Computed values

Crystal & Symmetry & Functional & net magnetic moment μ [μ_B/atom] \\
\hline
Fe1 Mg1 Rh1 S4 & Imma & r²SCAN & 0.00 \\
MgCo3B2 & P6/mmm & r²SCAN & 0.00 \\